r²SCAN predicts that the 84 O atoms in amorphous ternary oxide containing indium and zinc in a mole ratio of 1 to 2 (defect-free, quenched sample 1) (remark: not checked against measurements; a learned potential made the glass) has a standard deviation over atoms of the initial-state O 1s shift of 0.29 eV, a lowest initial-state O 1s binding-energy shift (relative to their mean) of -0.62 eV and a highest initial-state O 1s binding-energy shift (relative to their mean) of 0.64 eV.

r²SCAN gives the 96 O atoms in amorphous In-Ga-Zn-O (In:Ga:Zn = 4:2:3) (defect-free, quenched sample 5) (remark: not checked against measurements; a learned potential made the glass) a standard deviation over atoms of the initial-state O 1s shift of 0.40 eV, a lowest initial-state O 1s binding-energy shift (relative to their mean) of -1.20 eV and a highest initial-state O 1s binding-energy shift (relative to their mean) of 1.41 eV.